{"compound": "KAuS3(001) surface", "space_group": "C2/c, monoclinic", "system": "10.3 Å thick film", "method": "HISS", "remark": "doubtful: it includes the strain energy of another functional's geometry", "surface energy σ [J m⁻²]": 0.07}
{"compound": "SrInClBr2", "space_group": "P2_1/m, monoclinic", "method": "HSE06", "calculated largest spacing between adjacent energy levels near the Fermi level [eV]": 3.771, "calculated energy gap between occupied and unoccupied states [eV]": 3.771}
{"compound": "Mo3Cu4Al4", "space_group": "Cm, monoclinic", "system": "Cu-site Co (site 4 of 4), 1/12 substitution", "method": "PET-OMat-S (machine-learned potential)", "substitutional energy [eV]": -0.28}
{"compound": "Cr2PdTe6", "system": "neutral Te vacancy in a sheet, 36-atom supercell", "method": "r²SCAN", "remark": "doubtful: the moment doesn't fit the electron count, so bands are partly filled on this k-mesh", "calculated energy gap between occupied and unoccupied states [eV]": 0.000}
{"compound": "Nb2PdSi2(100) surface", "space_group": "P4/mbm, tetragonal", "system": "9.6 Å thick film", "method": "r2SCAN+SOC", "remark": "doubtful: it includes the strain energy of another functional's geometry", "surface energy σ [J m⁻²]": 2.45}
{"compound": "InAl5As6", "space_group": "R3", "system": "neutral As vacancy (site 3 of 4), 24-atom cell", "method": "HSE06", "remark": "doubtful", "calculated largest spacing between adjacent energy levels near the Fermi level [eV]": 0.841, "total spin moment per cell [μ_B]": 1}
{"compound": "MnRhCoGa", "space_group": "F-43m", "method": "PBEsol+DMFT", "calculated band gap [eV]": 0.00}
{"compound": "Pt5PdTe12", "space_group": "C2/m, monoclinic", "system": "neutral Pt vacancy (site 2 of 3), 36-atom supercell, referenced to the pure elements", "method": "r2SCAN-L", "remark": "doubtful: it includes the strain energy of another functional's geometry", "energy of formation [eV]": 2.09}
{"compound": "Ti8Co5Ir3", "space_group": "I4/mmm, tetragonal", "method": "vdW-DF-cx", "remark": "doubtful: it includes the strain energy of another functional's geometry", "formation energy per atom [eV atom⁻¹]": -0.58}
{"compound": "Ni2Cu", "space_group": "C2/c", "method": "r²SCAN", "lattice constant a [Å]": 7.428, "unit-cell parameter b [Å]": 4.301, "c-axis lattice parameter [Å]": 4.709, "density [g/cm³]": 9.270, "nearest-neighbor distance averaged over all atoms [Å]": 2.455, "lattice angle β of the conventional cell [degrees]": 120.5}
{"compound": "L12 MnNi3", "space_group": "Pm-3m", "system": "V substituting for Mn, 1 in 8", "method": "PET-OMat-S (machine-learned potential)", "substitutional energy [eV]": -0.47}
{"compound": "Ni2Ag2In5Bi", "space_group": "P3m1", "system": "(11-20) surface, 9.0 Å film", "method": "GGA-PBEsol", "average DOS within approximately ±0.2 eV of the Fermi level [states/eV per atom]": 0.449}
{"compound": "CaVGe3", "space_group": "P63/mmc", "system": "(10-10) surface, 10.6 Å film", "method": "r²SCAN", "workfunction [eV]": 4.12}
{"compound": "MgLa2YO", "space_group": "P4/mmm", "system": "N substituting for O, 1 in 6", "method": "HSE06", "average DOS within approximately ±0.4 eV of the Fermi level [states/eV per atom]": 0.693}
{"compound": "Cd4S2TeSe", "space_group": "I-4, tetragonal", "method": "PET-OMat-S+D3(BJ) (machine-learned potential)", "formation energy per atom [eV atom⁻¹]": -0.56}
{"compound": "Sc5Ge3", "space_group": "P6_3/mcm, hexagonal", "method": "HSE12s", "average DOS within approximately ±0.4 eV of the Fermi level [states/eV per atom]": 0.449}
{"compound": "TaGa2Al", "system": "slab cut parallel to the (100) plane, ~11 Å thick ({110} of the parent tetragonal lattice), outermost Al replaced by In", "method": "r²SCAN", "average DOS within approximately ±0.2 eV of the Fermi level [states/eV per atom]": 0.399}
{"compound": "Al3B2P5", "space_group": "Imm2", "method": "r2SCAN+D3(BJ)", "calculated band gap [eV]": 0.90}
{"compound": "MgMnP(100) surface", "space_group": "P4/nmm, tetragonal", "system": "3.7 Å thick film", "method": "GGA-PBEsol", "surface energy σ [J m⁻²]": 1.48}
{"compound": "CaAuZn3", "system": "(100) film, about 8 Å thick, with Pt for the outermost Au", "method": "optB88-vdW", "workfunction [eV]": 3.46}
{"compound": "Ra2PbTeO6", "space_group": "Fm-3m, cubic", "system": "Pb-site Bi, 1/4 substitution", "method": "r²SCAN", "lattice constant a [Å]": 8.749, "mean distance between the dopant and its 6 nearest neighbours [Å]": 2.358, "ΔV_atom/V_atom [%]": -0.138}
{"compound": "YHfNi(101) surface", "space_group": "P4/nmm, tetragonal", "system": "14.6 Å thick film", "method": "HSE06", "average DOS within approximately ±0.2 eV of the Fermi level [states/eV per atom]": 0.734}
{"compound": "TiNbCo16", "space_group": "C2/m", "method": "MACE-MPA-0 (machine-learned potential)", "formation energy per atom [eV atom⁻¹]": -0.04}
{"compound": "Pt4Ag(100) surface", "space_group": "I4/m, tetragonal", "system": "9.4 Å thick film", "method": "HISS+SOC", "workfunction [eV]": 5.25}
{"compound": "CoNiCu2", "space_group": "R-3m, rhombohedral", "method": "EAM (force field)", "lowest q = 0 optical phonon frequency ν_opt (minus sign if imaginary) [cm^-1]": 90.26}
{"compound": "In2SeS", "space_group": "Pmn21", "system": "(100) surface, 10.1 Å film", "method": "GGA-PBEsol", "ionisation energy [eV]": 5.50}
{"compound": "TlInF3(010) surface", "space_group": "C2/m, monoclinic", "system": "8.7 Å thick film", "method": "r2SCAN+SOC", "remark": "doubtful: it includes the strain energy of another functional's geometry", "surface energy σ [J m⁻²]": 0.31}
{"compound": "La3YNi8", "space_group": "Cm, monoclinic", "system": "neutral Ni vacancy (site 4 of 4), 36-atom supercell", "method": "HSEsol", "average DOS within approximately ±0.4 eV of the Fermi level [states/eV per atom]": 0.435}
{"compound": "YScCu2O4(11-20) surface", "space_group": "P-3m1, trigonal", "system": "5.0 Å thick film", "method": "HISS", "calculated band gap [eV]": 3.69}
{"compound": "Ta4Mn", "space_group": "I4/m", "system": "(101) surface, 8.6 Å film", "method": "r²SCAN", "workfunction [eV]": 3.54}
{"compound": "Ta3Ge2(100) surface", "space_group": "P4/mbm, tetragonal", "system": "3.4 Å thick film", "method": "r2SCAN+SOC", "workfunction [eV]": 4.43}
{"compound": "MgRu2Sn2", "space_group": "P4/mbm", "system": "neutral Mg-on-Ru antisite, 30-atom cell", "method": "r²SCAN", "mean outward displacement of first-shell atoms from the defect site [Å]": 0.065, "maximum host-atom displacement [Å]": 0.157}